Calculated properties

r2SCAN+rVV10 predicts that LiGa(100) [Fd-3m] grown on Ag2SO4(001) [Fddd] (remark: this method failed a lab check: work of separation) has a work of separation of 2.17 J m-2.